Computed values

| compound | system | method | remark | result |
|---|---|---|---|---|
| NH2N* on Ru(10-11) | - | optB88-vdW//rev-vdW-DF2 | the same calculation in rev-vdW-DF2 missed its lab check | formation energy w.r.t. NH3(g) + H2(g) 0.44 eV |
| F interstitial in low-density amorphous InGaZnO4 (5.24 g/cm³) | site of a threefold-coordinated fluoride anion at charge -1, F–In distances of 2.27, 2.29 and 2.32 Å, Fermi energy at the conduction band edge, with respect to ½F2 | HSE06 hybrid DFT | a learned potential made the glass; not checked against measurements; one site in one model | formation energy in charge state -1 -3.22 eV |